{"compound": "tetragonal Zr2NbSi2", "space_group": "P4/mbm", "method": "DFT-r2SCAN", "elastic constant C33 [GPa]": 241.0, "elastic constant C44 [GPa]": 127.8, "Poisson's ratio (Hill average)": 0.216, "longitudinal speed of sound in a polycrystal [km/s]": 7.035, "transverse speed of sound in a polycrystal [km/s]": 4.233, "elastic Debye temperature [K]": 534.4}